Simulation summary

Within HISS, O vacancy in a-In₂O₃ (simulation cell of 180 atoms, sample ID 6, Fermi level at the conduction band bottom, energies vs. ½O₂) (remark: a learned potential made the glass; not checked against measurements; corrected for the glass's own relaxation) is found to have a ΔEf(min) + ΔEm(long-range) for charge state +2 of 3.48 eV.
Within r2SCAN+rVV10, MeOH adsorbed on α-cristobalite SiO2(101) with 4.9 single silanols per nm² (coverage 0.61 per nm², intact) (remark: this method missed its lab check) is found to have an adsorption energy, defined as E(adsorbate/surface) − E(surface) − E(free adsorbate) of -0.82 eV.
Within r2SCAN+rVV10, the band of the Ge-H stretch of GeH bonded to three Ge (4 modes per cell) on Ge(100)-(2×1), with one SH and one H on each dimer, and every SH on the same side of the row (1.3 nm² cell) is found to have an intensity-weighted band centre (harmonic) of 2072 1/cm, a fundamental frequency in the Morse oscillator model of 1991 1/cm and a harmonic wavenumber ν̃ of the deuterated analogue (D instead of H) of 1475 1/cm.
polar orthorhombic (Pca21) ZrO2 with Y on 6.25% of the cation sites and compensating vacancies on 1.56% of the O sites (clamped to the polar phase's (111) plane at -3% biaxial strain, in its own lowest orientation, one quasi-random Zr30Y2O63 cell) was studied in DFT-PBEsol (remark: not checked against measurements), where its film energy relative to the polar orthorhombic phase (Pca2_1) film equals -1.2 meV per formula unit.
Within r2SCAN with a full core hole, an O atom (of a hydroxyl; neighbours Ga at 1.87 Å (which has 4 O), In at 2.26 Å (6 O); H at 0.983 Å; 0.98 Å from the defect) at interstitial H (charge +1; as a hydroxyl; nearest metals Ga at 2.4 Å, Ga at 2.6 Å, In at 2.7 Å, In at 2.8 Å and Ga at 2.9 Å) in amorphous InGaZnO4 (cooled at 270 K/ps) (1 eV broadening, energy scale calibrated to ZnO's measured peak) (remark: not checked against measurements; a learned potential made the glass) is found to have a σ_peak (O K-edge absorption, 1st of 2 peaks) of 0.95 Mb and an O K-edge XAS peak cross-section (peak 2 of 2) of 1.74 Mb.
Within ωB97M-V//ωB97X-D3(BJ), the gas-phase dissociation W(CO)5(PH3)⁺ → W(CO)5⁺ + PH3 (remark: not checked against measurements; far from the other functionals) is found to have a 0 K dissociation energy of 2.02 eV.
N on O's site in amorphous In-Ga oxide (In:Ga = 3:1) (charge +1, as N bonded to an O, with O bonded to In at 2.18 Å, In at 2.28 Å, Ga at 2.28 Å, and N bonded to Ga at 1.90 Å, In at 2.22 Å, In at 2.24 Å) was studied in DFT-r2SCAN (remark: a learned potential made the glass), where its O–N bond distance equals 1.534 Å, its highest defect-mode frequency in the harmonic, fixed-host approximation equals 761 1/cm, its QTAIM charge of that O atom equals -0.89 e and its QTAIM charge of that N atom equals -0.94 e.
Within r2SCAN+rVV10, interstitial Ti inside the layer in free-standing monolayer 2H-MoTe2 (remark: not checked against measurements) is found to have a neutral-defect formation energy with μ_Ti from hcp Ti of 0.44 eV.
ZnO (P63mc) with Hf on 6.25% of the Zn sites (2.6×10²¹ cm⁻³) (periodic array of neutral dopants, at the undoped r2SCAN lattice, no spin-orbit coupling) was studied in LAK on r2SCAN geometries (remark: not checked against measurements), where its Fermi energy EF above the conduction-band minimum (CBM) equals 2.303 eV.
AlH₂Cl(a) → AlHCl(a) + H(a) on the Mo(110) facet was studied in rev-vdW-DF2, where its breaking Al-H bond distance at the TS equals 1.90 Å, its abs(ν_imag) at the TS, rigid slab equals 97 1/cm, its Bader charge on the adsorbate in the transition state (net) equals -0.29 e and its ZPE correction to the forward barrier equals -0.03 eV.
Within r2SCAN on r2SCAN+rVV10 geometries, an O atom (bonded to O of the surface; accepting 2 H bonds from O) of adsorbed atomic O on OH-covered 4H-SiC (0001) face (one OH per topmost silicon atom) (surface coverage 1.02 nm⁻²) (remark: an idealized termination; at best metastable, as a reacted form is lower; less sure, as electrons probably drifted into a level that the hole pulls down) is found to have a Bader charge of O with the core hole (hole charge included) of -0.23 e and a Bader electrons gained by the adsorbate upon core-hole creation (overestimates the charge transfer) of 0.72.
Within ωB97M-V/C-PCM//B3LYP-D4, the aqueous cleavage of the Si-O bond of Si(CH3)2-O in the ring Si(CH3)2O(SiH2O)2 (a cluster model of a low-k organosilicate) by OH⁻ (3 further explicit waters, etchant at 1 mol/L, associative path) (remark: this method missed its lab check; the change with temperature is unreliable) is found to have a lg(k/s⁻¹) per bond from Eyring theory at 80 °C and c(etchant) = 1 mol/L of 2.6.
Within r2SCAN+rVV10, an m-Hf₀.₅Zr₀.₅O₂ (1̄11) slab in vacuum (P21/c, 8 cation layers) (Hf and Zr occupying alternate planes, relaxed in-plane cell vectors, as-cleaved areas used, adsorbate-free) (remark: not checked against measurements; the k-mesh can miss a band edge) is found to have an ionization energy of the surface with the higher vacuum level of 6.88 eV, an ionization energy of the surface with the lower vacuum level of 6.83 eV, a higher-vacuum-level-side electron affinity of 2.99 eV, an electron affinity χ at the face with the lower vacuum level of 2.94 eV and a calculated electronic band gap (counting any surface states) of 3.89 eV.
Within PBEsol ΔSCF on r2SCAN+rVV10 geometries, a Cl atom (bonded to H, and to Ir of the surface; donating an H bond to O) of intact adsorbed HCl on Ir(111), with a quarter layer of O in fcc hollows (2×2) (coverage 0.98 per nm²) (remark: at best metastable, as a reacted form is lower) is found to have a Cl 2p3/2 core-level binding energy (CLBE, Fermi-level reference, aligned to one measured peak) of 200.12 eV.
Within r2SCAN+rVV10, HBr on the hydroxylated (1̄11) facet of monoclinic-phase ZrO₂ bearing 4.5 bridging OH nm⁻² (molecularly adsorbed at 0.75 per nm²) (remark: at best metastable, as a reacted form is lower in r2SCAN+rVV10) is found to have a length of the shortest adsorbate-to-surface Br-Zr bond of 3.11 Å and a largest Δd(Br-H) on adsorption of 0.006 Å.
An O atom (bonded to 1 In, 1 Ga and 1 Zn at 1.80 to 2.02 Å) in amorphous phase of In-Ga-Zn-O with 1:3:6 cation stoichiometry (quenched, defect-free, sample ID 3) was studied in LAK on r2SCAN geometries (remark: such values missed their lab check; a learned potential made the glass), where its ¹⁷O quadrupole coupling constant (C_Q) equals 3.87 MHz.
the reaction in water in which peracetic acid oxidizes the Si–Si bond of SiF₃–Si(SiH₃)₃ (a molecular model of silicon) (extra explicit H2O: 3, etchant: 1 mol/L, reaction type: multistep oxidation) was studied in r2SCAN-D4/SMD//B3LYP-D4 (remark: this method missed its lab check), where its ΔGRC relative to isolated reactants (T = 25 °C) equals 24.6 kJ mol⁻¹, its ΔG at 25 °C from the separated reactants to the first transition state (Si–O bond formation with hydrogen transfer) equals 29.3 kJ mol⁻¹, its free energy ΔG of the reaction intermediate referenced to infinitely separated reactants (adduct, 25 °C) equals 7.8 kJ mol⁻¹, its ΔG(TS2) vs. separated reactants (Si–O formation, Si–Si and O–O scission, H transfer, 25 °C) equals 2.1 kJ mol⁻¹ and its product-complex free energy at 25 °C, referenced to the free reactants equals -477.3 kJ mol⁻¹.
Within r2SCAN+rVV10//rev-vdW-DF2, the reaction CHNH* → HCN* + H* on Si-terminated Mo5Si3(110) (remark: the same calculation in rev-vdW-DF2 missed its lab check) is found to have an Ea from the adsorbed reactant of 1.43 eV.
the wet-etch step in which aqueous HF₂⁻ cleaves SiCl(OH)₂-Cl at the Si-Cl bond (microsolvated by 3 extra waters, 1 mol/L etchant, associative route) was studied in PBE0-D3(BJ)/SMD//B3LYP-D4 (remark: this method missed its lab check), where its ΔGRC relative to isolated reactants (T = 25 °C) equals -2.8 kJ mol⁻¹, its activation free energy from the separated reactants to the first transition state (Si–F bond formation) at 25 °C equals 36.3 kJ mol⁻¹, its free energy ΔG of the reaction intermediate referenced to infinitely separated reactants (adduct, 25 °C) equals -15.0 kJ mol⁻¹, its Gibbs free energy of TS2 (Si–Cl bond cleavage) relative to the separated reactants at 25 °C equals -9.1 kJ mol⁻¹ and its product-complex free energy at 25 °C, referenced to the free reactants equals -67.4 kJ mol⁻¹.
The deformation-type intrinsic stacking fault (I2) on (0001) in Ru [P6₃/mmc, #194] (3% out-of-plane compression, with work against the resulting constant stress counted in the energy) was studied in PBEsol on r2SCAN geometries (remark: not checked against measurements), where its fault energy per unit area equals 819 mJ/m².
Within detailed balance with unit sticking on optB88-vdW//rev-vdW-DF2, HCl/CoSi₂(110) with mixed Co/Si termination (remark: the same calculation in rev-vdW-DF2 missed its lab check on binding energies) is found to have a lg(k_des/s⁻¹) at T = 200 °C of 11.3, a lg(k_des/s⁻¹) at T = 300 °C of 11.7 and a lg(k_des/s⁻¹) at T = 400 °C of 12.0.
Cl_i in a-In-Ga-Zn-O (In:Ga:Zn = 5:1:6) (charge -1, as a chloride ion, with Cl bonded to Zn at 2.31 Å, Zn at 2.37 Å, In at 2.98 Å) was studied in DFT-r2SCAN (remark: a learned potential made the glass), where its highest defect-mode frequency in the harmonic, fixed-host approximation equals 273 1/cm and its QTAIM charge of that Cl atom equals -0.66 e.
SiH₃Cl* → SiH₂Cl* + H* on the Si-terminated tetragonal WSi₂(112) surface was studied in RPBE//rev-vdW-DF2 (remark: the saddle is mainly another motion than the bond's breaking; the reactant is unbound in this method, so this means little), where its Ea from the adsorbed reactant equals 0.31 eV.
Within vdW-DF2, SiBr₄ on clean RuAl(110) (coverage 1.00 per nm², reacted: split into SiBr (on Ru), 2 × Br (on Al and Ru) and Br (on Ru), 3 Br-Si bonds opened) (remark: the same calculation in r2SCAN+rVV10 missed its lab check; other products may be lower) is found to have an adsorption energy of the reacted state relative to the gas-phase molecule (negative if exothermic) of -3.31 eV.
the reaction CH₃C(O)OOH + GeF₃(GeH₃) → CH₃COOH + GeF₃(OGeH₃) in aqueous solution (1 M undissociated species in pure water, implicit solvent only) was studied in DLPNO-CCSD(T)/CBS//B3LYP-D4 plus ωB97M-V/SMD solvation (remark: checked against only a few measurements), where its free energy of reaction ΔGr (T = 25 °C) equals -341.5 kJ mol⁻¹.
Within PBEsol + Boltzmann transport, smooth, clean C49-TiSi₂(110) surface, Si-terminated (termination with the outermost layer 0.40 Å above the (Si) layer beneath it, primitive surface unit cell) (remark: the same calculation in r2SCAN missed its lab check on pure metals) is found to have a drift-momentum loss fraction 1 − p on electron scattering (specular = 0) of 0.823, a current-direction-averaged slope of film resistivity versus inverse thickness per surface, thick-film limit of 44.80 μΩ cm nm, a surface-scattering contribution to the resistivity–thickness product per surface, thick-film limit, current along [001] of 24.18 μΩ cm nm, a surface-scattering contribution to the resistivity–thickness product per surface, thick-film limit, current along [11̄0] of 65.44 μΩ cm nm, a degree of diffuse electron scattering 1 - p without relaxation (0 when purely specular) of 0.812 and a Δρ·d per surface, thick-film limit, p = 0 of 54.47 μΩ cm nm.
H⁺ fragment ion production via e⁻ + GeH₃(NH₂) → GeH₂(NH₂) + H⁺ + 2e⁻ in the gas phase was studied in CCSD(T)//ωB97X-D3(BJ) (remark: not checked against measurements), where its thermochemical threshold Eth(0 K) equals 17.08 eV.
polar orthorhombic Hf₀.₅Zr₀.₅O₂ (space group 29) with cation-site Y at 6.25% and compensating O vacancies on 1.56% of the O sublattice ((001) thin film under -3% biaxial strain, one quasirandom Hf₁₅Zr₁₅Y₂O₆₃ supercell) was studied in DFT-PBEsol (remark: not checked against measurements), where its a-axis lattice parameter equals 5.096 Å, its b-axis lattice parameter equals 4.898 Å and its lattice parameter c equals 5.194 Å.
An interstitial Ta atom (Taᵢ) in diamond cubic Si (N↑ − N↓ equivalent to 1 μB at q = 0 and 0 μB at q = -1) was studied in HISS, where its ΔQ (0/-1) equals 1.03 amu^½ Å and its largest atomic displacement between the 0 and -1 charge states equals 0.07 Å.
a 5-atom molybdenum cluster on the bare (0001) face of β-Si₃N₄ (lowest-energy isomer identified, without surface reaction) was studied in r2SCAN+rVV10 (remark: this method missed its lab check; an atom lies within the surface; the surface is metastable, as it has a lower form; the flat form isn't level), where its adatom detachment energy (one atom, final state an isolated adatom) equals -0.46 eV.
The reaction Mo(NtBu)2(NMe2)2 → Mo(NtBu)(NMe2)2* + NtBu* (Mo(NtBu)2(NMe2)2 = bis(tert-butylimido)bis(dimethylamido)molybdenum) at a full inhibitor layer of aniline (bound by aniline → C6H6N* + ½ H2; 2.0 per nm²) on bare W(110) slab (1.48 nm² supercell) was studied in r2SCAN+rVV10 (remark: an unconfirmed saddle), where its Bader atomic charge of the W atom taking part in the reaction, at the transition state equals 0.62 e, its Bader atomic charge of the Mo atom taking part in the reaction, at the transition state equals 1.77 e and its Bader atomic charge of the N atom taking part in the reaction, at the transition state equals -1.24 e.
Cl in place of one Si atom 4.5 Å below the Si-terminated hexagonal MoSi2(10-11) surface was studied in rev-vdW-DF2 (remark: this method missed its lab check on pure metals), where its ΔE for host + HCl(g) → host with Cl replacing one Si + ½ H₂(g) + Si(s) equals 4.02 eV.